Calculations on FeOsO₄ [Pnc2, no. 30] with r2SCAN+U yield a weak magnetisation μ0M of 19.8 mT.
With r²SCAN, we obtain for FeRhO₃ [R3c, no. 161] a weak magnetisation μ0M of 5.5 mT.
Calculations on SrReO₃ [Pnma, no. 62] with r²SCAN yield a weak magnetisation μ0M of 0 mT.